Cu3Ag2In (C2) / r2SCAN meta-GGA / formation energy per atom 0.1 eV atom⁻¹
MgTaPt2 (Fm-3m) / AM05 (remark: doubtful: it includes the strain energy of another functional's geometry) / formation energy per atom -0.6 eV atom⁻¹
CSi5 (P2/c) / PET-OMat-S (machine-learned potential) / formation energy per atom 0.1 eV atom⁻¹
Zr3Fe8Zn (R3m), spins ferromagnetic / r2SCAN meta-GGA (remark: doubtful: it includes the strain energy of another functional's geometry) / formation energy per atom -0.1 eV atom⁻¹
Al6TeSe2S3 (P3m1) / MACE-MPA-0+D3(BJ) (machine-learned potential) / formation energy per atom -0.7 eV atom⁻¹
AuGe4 (Ccce) / MS-PBEl / formation energy per atom 0.1 eV atom⁻¹
Au2AgCu2Zn2 (C2/m) / r2SCAN meta-GGA / formation energy per atom -0.1 eV atom⁻¹
ordered Cd0.5Hg0.5O (P4/nmm) / HSE06 hybrid DFT (remark: doubtful: it includes the strain energy of another functional's geometry) / formation energy per atom -0.5 eV atom⁻¹